First-principles data

PbNi2Sc2 (space group Immm, orthorhombic) by r2SCAN -> formation energy -0.4 eV per atom